Calculated properties

Within DFT-PBEsol, NaZnAsO4 (I-4) (-1% uniaxial strain along [100]) is found to have a lowest optical phonon at the zone centre (negative if imaginary) of 115.2 cm⁻¹, a mean electronic relative permittivity of 2.947 and a long-wavelength refractive index (mean over directions) of 1.717.
metacinnabar (mercury sulfide) (under biaxial strain of +3% in the (001) plane) was studied in Stillinger-Weber (force field), where its lowest optical phonon at the zone centre (negative if imaginary) equals 338.5 cm⁻¹.
Within DFT-r2SCAN, V₃N (P6₃22, No. 182) (cell parameters taken from W₃N) is found to have a lowest optical phonon at the zone centre (negative if imaginary) of 95.14 cm⁻¹.
BaCaH2O2At2 (Cm) was studied in DFT-r2SCAN, where its lowest optical phonon at the zone centre (negative if imaginary) equals 30.22 cm⁻¹.
Within rev-vdW-DF2, HgCl (I4/mmm) is found to have a lowest optical phonon at the zone centre (negative if imaginary) of 38.66 cm⁻¹.
RhIr₂Mg₃ (P4/mmm, No. 123) (cell parameters taken from RhNi₂Mg₃) was studied in MACE-MPA-0 (machine-learned potential), where its lowest optical phonon at the zone centre (negative if imaginary) equals 89.83 cm⁻¹.
CaCuP (P6₃/mmc, No. 194) was studied in DFT-r2SCAN, where its lowest optical phonon at the zone centre (negative if imaginary) equals 101.9 cm⁻¹.
W₂ZnSe₄ (Fd3̄m, No. 227) was studied in PET-MAD-S 1.6 (machine-learned potential), where its lowest optical phonon at the zone centre (negative if imaginary) equals -252.7 cm⁻¹.
wadsleyite (magnesium orthosilicate) (Imma, No. 74) was studied in SevenNet-l3i5 (machine-learned potential), where its lowest optical phonon at the zone centre (negative if imaginary) equals 173.9 cm⁻¹.
Within HSE06+D3(BJ), In₂Ga₂S₃Se (R3m, No. 160) is found to have a lowest optical phonon at the zone centre (negative if imaginary) of 24.18 cm⁻¹.
Lu₂In₂Se₅S (Cm, No. 8) was studied in PET-OMAD-S+D3(BJ) (machine-learned potential), where its lowest optical phonon at the zone centre (negative if imaginary) equals 26.01 cm⁻¹.
Within vdW-DF3-opt2, InSiS₃ (P3̄1m, No. 162) (under biaxial strain of +1% in the (0001) plane) is found to have a lowest optical phonon at the zone centre (negative if imaginary) of 46.67 cm⁻¹.